DFT results

## Pb6S3SeTe2 in C2/m
DFT (PBEsol) results
excess enthalpy over a mechanical mixture of R-3m Pb2TeS and R-3m Pb2SeS: 6.633 meV/atom